Computed values

According to PBEsol, supported Ir_6 cluster on bare β-phase Mo2N(001) (remark: the same calculation in r2SCAN+rVV10 missed its lab check; reactions weren't searched for, so a lower one may exist) has a relative energy of the surface-bond-cleaving geometry versus the lowest-lying intact geometry of -0.48 eV.
According to ωB97M-V/SMD//B3LYP-D4, the intermediate (IM) on the aqueous-phase pathway for Si–O bond breaking by H3PO4 in the Si(OSiH3)2(OH)-OSiH3 cluster model of SiO2 (3 further explicit waters, etchant at 1 mol/L, associative path; at this point: adduct) has a Si-O Wiberg bond order (bond to the leaving group) of 0.33, an IAO net charge q(Si) of the central atom of 1.88 e and an IAO atomic charge on the departing O atom of -0.84 e.